First-principles data

Crystal, Space group, System, Theory, Result
SnSb2Te4, -, nanosheet, PW91, calculated largest gap near EF 0.644 eV; calculated HOMO-LUMO gap 0.644 eV
Cd4Zn2SeSTe4, "C2, #5", -, LDA, longitudinal acoustic velocity (polycrystalline average) 3.642 km/s; polycrystalline transverse sound velocity 1.760 km/s; Debye temperature from elastic constants 193.5 K